Computed values

With r²SCAN, we obtain for PdSi2P3 (Imm2) a net spin moment of 0.00 μ_B/atom. Calculations on Mg1 Ni5 Sc1 (P3m1) with r²SCAN (remark: the magnetic order is undecided) yield a net spin moment of 0.16 μ_B/atom. Calculations on Al2 Ge1 O5 (Pmmn) with HSE yield a net spin moment of 0.00 μ_B/atom. With r²SCAN, we obtain for Ga3 Ge1 Mn4 (P4/mmm) a net spin moment of 0.00 μ_B/atom. Calculations on Cu3 Ga1 Te4 (I4̄2m) with r²SCAN+rVV10 yield a net spin moment of 0.00 μ_B/atom. Calculations on Ag3Fe3Ga2O3F12 (R32) with r²SCAN yield a net spin moment of 0.00 μ_B/atom. Experiment gives NiFe1.50Al0.50O4 (alloy, Fd-3m) a saturation moment per atom of 0.141 μB (quenched from 1350 C, extrapolated to 0 K). Calculations on Al1 Fe3 Ni2 O8 (Imma) with r²SCAN yield a net spin moment of 0.00 μ_B/atom. Calculations on Cr1 Mn1 Nb1 Ni1 Ti1 (P4mm) with r²SCAN yield a net spin moment of 0.07 μ_B/atom.